Simulation summary

Compound, System, Functional, Remark, Defect charge q stable over the whole Si0.75Ge0.25 bandgap [e]
silicon vacancy near the interface of SiO2 with the (001) surface of relaxed Si0.75Ge0.25, "3.8 Å into the Si0.75Ge0.25 from interface 1, at a site bonded to 1 Ge + 3 Si", HSE06, one site in one model; shallow levels aren't counted; includes a wider rearrangement of the stack; the defect moves or rebonds away from this site, 0.00